Simulation summary

Formula	System	Theory	Remark	d$_{min}$ of the O atom (bond to Ti) [Å]	q$_B$(O), the net Bader charge [e]
interstitial oxygen in an m-HfO$_2$(010) stack contacted on both sides by TiN(001) electrodes, with an O excess of 7.5 nm⁻²	interface 2, outermost electrode plane, sheet density 9.4×10¹³ cm⁻²	DFT (r2SCAN)	one site in one model; the defect moves or rebonds away from this site	1.98	-1.29